1. P63mc ZnS(10-10) [4H polytype] on Fm-3m LiF(100): r2SCAN+rVV10 with HSE06 band edges valence band lineup (ZnS measured from LiF) 3.79 eV, conduction band lineup (ZnS measured from LiF) -4.62 eV
2. In0.3125Al0.1875Ga0.5N/AlN on GaN(0001): HSE06 + spin-orbit coupling (remark: this method failed a lab check: barrier for holes) valence band lineup (In0.3125Al0.1875Ga0.5N measured from AlN) 0.748 eV